Calculated properties

Task: estimate the DFT-PBEsol result for the (10-10) surface of SnPb2SeTe2 (P-3m1) (11.5 Å film).
Answer: E_surf 0.44 J/m2

Q: What does rigid-ion Morse (force field) give for a (001) slab of karrooite (magnesium dititanate) (10.1 Å thick layer)?
A: The E_surf is 1.41 J/m2.

Task: estimate the DFT-PBE result for the (10-10) surface of SnSiC2 (P63mc) (11.6 Å film).
Answer: E_surf 1.58 J/m2

Task: estimate the MACE-MPA-0 (machine-learned potential) result for a (001) slab of cubic OSSn (P2₁3) (11.5 Å thick layer).
Answer: E_surf 0.78 J/m2

Q: What does SevenNet-l3i5 (machine-learned potential) give for a (112̄0) slab of trigonal Al₃CuNi (P3̄m1) (8.1 Å thick layer)?
A: The E_surf is 1.30 J/m2.

Q: What does PET-OMat-S (machine-learned potential) give for a (100) slab of orthorhombic Cu₃Sn (Pmmn) (6.5 Å thick layer)?
A: The E_surf is 0.96 J/m2.

Task: estimate the DFT-PBE result for the (100) surface of YZnAsO (P4/nmm) (5.9 Å film).
Answer: E_surf 0.95 J/m2

Task: estimate the DFT-PBEsol result for a (110) slab of orthorhombic AlCuTi₂ (Pmmm) (4.7 Å thick layer) (remark: doubtful: it includes the strain energy of another functional's geometry).
Answer: E_surf 2.07 J/m2

Q: What does MACE-MPA-0 (machine-learned potential) give for the (010) surface of PtNiGeSi (P21/m) (7.2 Å film)?
A: The E_surf is 1.32 J/m2.

Task: estimate the PET-MAD-S 1.6 (machine-learned potential) result for a (100) slab of orthorhombic As₃GaIn₄P₂ (Imm2) (4.2 Å thick layer).
Answer: E_surf 0.53 J/m2

Task: estimate the AM05 result for a (112̄0) slab of 2H-aluminium phosphide (3.9 Å thick layer).
Answer: E_surf 0.76 J/m2

Task: estimate the DFT-PBE result for a (001) slab of cubic AsNiSe (P2₁3) (8.8 Å thick layer).
Answer: E_surf 0.43 J/m2